DFT results

At the DFT-r2SCAN level, an O atom (bonded to 1 Ga and 3 Zn; 2.79 Å from the defect) at interstitial H (charge -1; as H on metal; nearest metals In at 1.8 Å, Zn at 2.0 Å, Ga at 2.9 Å, Ga at 3.0 Å and Ga at 3.2 Å) in amorphous InGaZnO4 (remark: not checked against measurements; a learned potential made the glass; usually not the lowest form at this charge; includes a lasting rearrangement of the glass; without the cell's charged background, about 0.2 eV higher per unit of positive charge; with the core hole its sign may differ) shows an initial-state O 1s binding-energy shift (relative to its element's mean in the defect-free film) of 0.29 eV and an initial-state O 1s binding-energy shift (relative to the same atom without the defect) of -0.06 eV.